Calculated properties

Compound	Symmetry	Case	Method	Mean atomic volume [Å³ per atom]
CoCuIr4O8	F-43m	-	PBEsol	11.3
Ge1 Si3 Ti1 Zr1	C2	(001) plane strained biaxially by -1%	LDA	14.9